At the WC level, Pb3Se2SnTe2 (space group Fmm2) shows a mixing energy relative to Pb2SeTe and Sn2SeTe in the Pmm2 structure of 3.922 meV/atom.